First-principles data

Formula, Method, N-C distance in the transition state (breaking bond) [Å], Magnitude of the transition state's imaginary frequency (rigid slab) [cm-1], Net Bader charge on the adsorbate in the transition state [e], Zero-point correction to the forward barrier [eV]
"CH2CH(CH2)NC(CH2)NC(CH2)CH2(ads) → CH2C(CH2)NC(CH2)N(ads) + CH2CHCH2(ads) on NiSi(010) (Ni–Si termination, axis order b < a < c)", rev-vdW-DF2, 2.21, 251, -2.91, -0.09